hexagonal CuS, (0001) face, 13.7 Å film; BLYP; vacuum work function: 3.46 eV
alpha-Si3N4, neutral N vacancy (V_N) (site 4 of 4), 28-atom cell; GGA-PBEsol; total spin moment ms of the cell: 0.999 Bohr magnetons; largest local spin magnetic moment μ_spin: 0.106 Bohr magnetons
CrB-type YGe (space group Cmcm), (001) face, 11.9 Å film; GGA-PBEsol (remark: doubtful: it includes the strain energy of another functional's geometry); E_surf: 1.24 J/m²
GaAs, (110) face, 22.0 Å film; MS2 (remark: doubtful: it includes the strain energy of another functional's geometry); E_surf: 0.71 J/m²; vs experiment: surface energy = 0.86 J/m² (zinc-blende, (110) face)